Simulation summary

Compound, System, Functional, Shortest bond from adsorbate Si to surface Ni [Å], Shortest bond from adsorbate H to surface Ni [Å], Shortest bond from adsorbate Cl to surface Ni [Å], Longest Si-H bond length within the adsorbate [Å], Si-Cl bond length within the adsorbate [Å]
SiH2Cl adsorbed on Ni-terminated δ-Ni2Si(100) (axes b < a < c) precovered with 22.9 Ni per nm², supercell area of 1.05 nm², rev-vdW-DF2, 2.25, 1.59, 2.30, 1.70, 2.33